| Crystal | Space group | Method | Result |
|---|---|---|---|
| Co2 Ni2 Pd1 | C2/m, no. 12 | EAM (force field) | shear modulus (Hill average) 57.30 GPa; Young's modulus (Hill average) 154.2 GPa; Poisson's ratio (Hill average) 0.346; longitudinal speed of sound in a polycrystal 5.052 km/s; transverse speed of sound in a polycrystal 2.454 km/s; elastic Debye temperature 359.3 K |
| NiPtAl2 | P4/mmm | r2SCAN+rVV10 | density of states within about 0.2 eV of the Fermi level 0.408 states/eV per atom; mean Fermi velocity 6.676 10⁵ m/s |